First-principles data

TaMnRuGe in F-43m was studied in DFT (r2SCAN), where its elastic constant (C11) equals 425 GPa, its elastic constant (C12) equals 174 GPa and its elastic constant (C44) equals 117 GPa.

Within DFT (r2SCAN), Mn$_{3}$Co in P-1 is found to have an elastic constant (C24) of -12.7 GPa, an elastic constant (C25) of -0.8 GPa, an elastic constant (C26) of -35.7 GPa, an elastic constant (C34) of -3.9 GPa, an elastic constant (C35) of 2.5 GPa and an elastic constant (C36) of 32.3 GPa.

MgRhAu$_{2}$ in P4/mmm was studied in DFT (r2SCAN), where its elastic constant (C11) equals 196 GPa, its elastic constant (C12) equals 121 GPa, its elastic constant (C13) equals 130 GPa, its elastic constant (C33) equals 193 GPa, its elastic constant (C44) equals 85.8 GPa and its elastic constant (C66) equals 56.5 GPa.

Ca$_{2}$Mg(CO$_{3}$)$_{3}$ in P31c was studied in DFT (r2SCAN), where its elastic constant (C11) equals 175 GPa, its elastic constant (C12) equals 80.3 GPa, its elastic constant (C13) equals 57.6 GPa, its elastic constant (C33) equals 117 GPa, its elastic constant (C44) equals 18.3 GPa and its elastic constant (C15) equals 5.2 GPa.

Within r2SCAN+rVV10, C$_{14}$H$_{32}$I$_{4}$P$_{2}$Se$_{2}$ in P-1 is found to have an elastic constant (C24) of -0.1 GPa, an elastic constant (C25) of -0.1 GPa, an elastic constant (C26) of -0.2 GPa, an elastic constant (C34) of 0.5 GPa, an elastic constant (C35) of 2.6 GPa and an elastic constant (C36) of -2.5 GPa.

BaCuB$_{2}$O$_{5}$ in C2 was studied in DFT (r2SCAN), where its elastic constant (C11) equals 131 GPa, its elastic constant (C12) equals 40.3 GPa, its elastic constant (C13) equals 53.4 GPa, its elastic constant (C22) equals 166 GPa, its elastic constant (C23) equals 35.7 GPa and its elastic constant (C33) equals 60.0 GPa.

CrV$_{2}$Te$_{4}$ in Cm was studied in DFT (r2SCAN), where its elastic constant (C11) equals 91.5 GPa, its elastic constant (C12) equals 33.7 GPa, its elastic constant (C13) equals 25.3 GPa, its elastic constant (C22) equals 105 GPa, its elastic constant (C23) equals 43.0 GPa and its elastic constant (C33) equals 111 GPa.

Sr$_{2}$SnMoO$_{6}$ in P2$_{1}$/c was studied in DFT (r2SCAN), where its elastic constant (C11) equals 274 GPa, its elastic constant (C12) equals 124 GPa, its elastic constant (C13) equals 123 GPa, its elastic constant (C22) equals 279 GPa, its elastic constant (C23) equals 99.3 GPa and its elastic constant (C33) equals 276 GPa.

Within r2SCAN+rVV10, C$_{8}$H$_{20}$BNaO$_{4}$ in P2$_{1}$2$_{1}$2 is found to have an elastic constant (C44) of 3.6 GPa, an elastic constant (C55) of 3.6 GPa and an elastic constant (C66) of 1.3 GPa.

Within DFT (r2SCAN), YOs$_{2}$Si$_{2}$ in I4/mmm is found to have an elastic constant (C11) of 302 GPa, an elastic constant (C12) of 104 GPa, an elastic constant (C13) of 128 GPa, an elastic constant (C33) of 262 GPa, an elastic constant (C44) of 90.8 GPa and an elastic constant (C66) of 119 GPa.

Within DFT (r2SCAN), Mn3Pt4Al in I4/mmm is found to have an elastic constant (C11) of 271 GPa, an elastic constant (C12) of 138 GPa, an elastic constant (C13) of 145 GPa, an elastic constant (C33) of 272 GPa, an elastic constant (C44) of 104 GPa and an elastic constant (C66) of 116 GPa.

Within DFT (r2SCAN), ScMg5In2 in Amm2 is found to have an elastic constant (C44) of 8.4 GPa, an elastic constant (C55) of 24.9 GPa and an elastic constant (C66) of 12.5 GPa.

Cu$_{3}$AuSn in P2$_{1}$3 was studied in DFT (r2SCAN) (remark: elastically unstable), where its elastic constant (C11) equals 119 GPa, its elastic constant (C12) equals 103 GPa and its elastic constant (C44) equals -4.3 GPa.

Within r2SCAN+U+rVV10, C$_{8}$H$_{16}$Mn$_{3}$N$_{6}$O$_{16}$ in P-1 is found to have an elastic constant (C24) of -1.3 GPa, an elastic constant (C25) of 0.7 GPa, an elastic constant (C26) of -10.2 GPa, an elastic constant (C34) of -16.1 GPa, an elastic constant (C35) of -3.1 GPa and an elastic constant (C36) of -8.5 GPa.

Within DFT (r2SCAN), CaZn$_{3}$Al$_{4}$ in P4/mmm is found to have an elastic constant (C11) of 129 GPa, an elastic constant (C12) of 27.3 GPa, an elastic constant (C13) of 54.7 GPa, an elastic constant (C33) of 117 GPa, an elastic constant (C44) of 52.2 GPa and an elastic constant (C66) of 38.7 GPa.

CuMnP$_{2}$O$_{7}$ in C2 was studied in r2SCAN+U (remark: elastically unstable), where its elastic constant (C44) equals 7.4 GPa, its elastic constant (C55) equals 60.1 GPa, its elastic constant (C66) equals 2.5 GPa, its elastic constant (C15) equals 26.8 GPa, its elastic constant (C25) equals 26.8 GPa and its elastic constant (C35) equals 38.7 GPa.

Within r2SCAN+U, NiMnO$_{2}$F$_{2}$ in P2/c is found to have an elastic constant (C46) of 9.6 GPa.

Within DFT (r2SCAN), Y5MgAg4 in P4/mmm is found to have an elastic constant (C11) of 94.2 GPa, an elastic constant (C12) of 50.7 GPa, an elastic constant (C13) of 50.9 GPa, an elastic constant (C33) of 74.7 GPa, an elastic constant (C44) of 35.6 GPa and an elastic constant (C66) of 35.1 GPa.

MgPdIn2 in Cmcm was studied in DFT (r2SCAN), where its elastic constant (C11) equals 64.3 GPa, its elastic constant (C12) equals 71.4 GPa, its elastic constant (C13) equals 60.3 GPa, its elastic constant (C22) equals 130 GPa, its elastic constant (C23) equals 56.2 GPa and its elastic constant (C33) equals 127 GPa.

Fe$_{2}$Pd$_{8}$Te in C2/m was studied in DFT (r2SCAN), where its elastic constant (C44) equals 58.6 GPa, its elastic constant (C55) equals 24.2 GPa, its elastic constant (C66) equals 55.8 GPa, its elastic constant (C15) equals -16.7 GPa, its elastic constant (C25) equals 2.4 GPa and its elastic constant (C35) equals 8.2 GPa.

AgAlTeSe in Cc was studied in r2SCAN+rVV10, where its elastic constant (C46) equals -1.5 GPa.

Within DFT (r2SCAN), BaCa2AgF8 in P-1 is found to have an elastic constant (C45) of -0.9 GPa, an elastic constant (C46) of -1.7 GPa and an elastic constant (C56) of 2.8 GPa.

C12H9ClN4OS in P-1 was studied in r2SCAN+rVV10, where its elastic constant (C24) equals 6.9 GPa, its elastic constant (C25) equals 0.8 GPa, its elastic constant (C26) equals -0.2 GPa, its elastic constant (C34) equals 4.6 GPa, its elastic constant (C35) equals -0.5 GPa and its elastic constant (C36) equals 3.3 GPa.

LaY$_{6}$Al$_{2}$ in C2/m was studied in DFT (r2SCAN), where its elastic constant (C46) equals -0.1 GPa.

Within r2SCAN+rVV10, AuTe2Cl in No. 63 is found to have an elastic constant (C11) of 120 GPa, an elastic constant (C12) of 15.7 GPa, an elastic constant (C13) of 48.4 GPa, an elastic constant (C22) of 57.6 GPa, an elastic constant (C23) of 23.6 GPa and an elastic constant (C33) of 69.3 GPa.

Gd6Co2Ga in Immm was studied in DFT (r2SCAN), where its elastic constant (C44) equals 24.3 GPa, its elastic constant (C55) equals 21.1 GPa and its elastic constant (C66) equals 32.8 GPa.

Within DFT (r2SCAN), RhPtZn$_{2}$ in P4/mmm is found to have an elastic constant (C11) of 316 GPa, an elastic constant (C12) of 113 GPa, an elastic constant (C13) of 172 GPa, an elastic constant (C33) of 235 GPa, an elastic constant (C44) of 107 GPa and an elastic constant (C66) of 62.0 GPa.

NiIr$_{5}$ in Cm was studied in DFT (r2SCAN), where its elastic constant (C46) equals 33.0 GPa.

LaMgAuZn$_{2}$ in Imm2 was studied in DFT (r2SCAN), where its elastic constant (C11) equals 84.4 GPa, its elastic constant (C12) equals 66.8 GPa, its elastic constant (C13) equals 58.7 GPa, its elastic constant (C22) equals 80.2 GPa, its elastic constant (C23) equals 60.4 GPa and its elastic constant (C33) equals 99.5 GPa.

BaCo$_{2}$Sn$_{2}$O$_{7}$ in C2/m was studied in r2SCAN+U, where its elastic constant (C44) equals 81.1 GPa, its elastic constant (C55) equals 81.3 GPa, its elastic constant (C66) equals 74.9 GPa, its elastic constant (C15) equals -0.1 GPa, its elastic constant (C25) equals 0.3 GPa and its elastic constant (C35) equals -1.5 GPa.

Within r2SCAN+U, Co2TeO6 in P42/mnm is found to have an elastic constant (C11) of 301 GPa, an elastic constant (C12) of 239 GPa, an elastic constant (C13) of 146 GPa, an elastic constant (C33) of 553 GPa, an elastic constant (C44) of 156 GPa and an elastic constant (C66) of 251 GPa.

NaBrO2 in P21/c was studied in DFT (r2SCAN), where its elastic constant (C44) equals 20.2 GPa, its elastic constant (C55) equals 8.2 GPa, its elastic constant (C66) equals 6.7 GPa, its elastic constant (C15) equals -1.4 GPa, its elastic constant (C25) equals 2.7 GPa and its elastic constant (C35) equals -0.9 GPa.